W3KTe3 [R-3, No. 148], (01-12) facet | r2SCAN+rVV10 | surface energy 0.60 J/m2